formula  space group  system  functional  remark  calculated band gap Eg [eV]
trigonal SnNCl  P3m1  -  HSE06@PBE  -  1.9
hexagonal NaSnSb  P6_3mc  -  PBE+SOC  -  0.0
In2PBr  Pmn21  +3% uniaxial strain along [100], other dimensions held  PBE+D3  doubtful: the k-points may have missed a band edge, or a crossing of bands  0.3
cubic magnesium sulfide  F-43m  -  GW (G0W0 from PBE)  -  5.1